Task: estimate the DFT-LDA result for MoWCo₃Pt₄ [Cm] (remark: doubtful: it includes the strain energy of another functional's geometry).
Answer: ΔH_mix relative to W₂Co₃Pt₄ (C2/m) and Mo₂Co₃Pt₄ (C2/m) -0.196 meV atom⁻¹